Compound & Space group & System & Functional & Result \\
\hline
tetragonal VZnGa$_2$ & #119 & - & LDA (VWN) & mean density of states in a window of roughly ±0.2 eV centred on E$_F$ 0.510 states/eV per atom; Fermi velocity averaged over the Fermi surface 3.559 10⁵ m/s \\
orthorhombic Mo$_4$IrPt$_2$Ni & #38 & - & LDA & mean density of states in a window of roughly ±0.2 eV centred on E$_F$ 0.987 states/eV per atom \\
rhombohedral CrB$_3$ & #166 & - & LDA & mean density of states in a window of roughly ±0.2 eV centred on E$_F$ 0.366 states/eV per atom \\
tetragonal Sc$_5$HfLi$_4$ & #123 & - & AM05 & mean density of states in a window of roughly ±0.2 eV centred on E$_F$ 1.540 states/eV per atom \\
Pt5Ag & P4/mmm & -0.8% biaxial strain in the (100) plane & HSE06 & mean density of states in a window of roughly ±0.2 eV centred on E$_F$ 0.878 states/eV per atom; strain energy per atom 2.093 meV per atom; average in-plane normal stress (+ tensile, − compressive) -2.417 GPa \\
rhombohedral Ti$_5$C$_4$O & #166 & - & HISS & mean density of states in a window of roughly ±0.2 eV centred on E$_F$ 0.283 states/eV per atom \\
tetragonal Lu$_2$FeGaC & #123 & - & HSE06 & mean density of states in a window of roughly ±0.2 eV centred on E$_F$ 0.406 states/eV per atom \\
tetragonal V$_5$ReFe$_4$ & #123 & - & rVV10 & mean density of states in a window of roughly ±0.2 eV centred on E$_F$ 1.162 states/eV per atom; spin polarisation in the vicinity of the Fermi level 58.34 %; G$_{VRH}$ 80.91 GPa; Young's modulus (Voigt–Reuss–Hill average) 215.8 GPa; stiffness matrix element C11 328.6 GPa; stiffness matrix element C12 172.5 GPa \\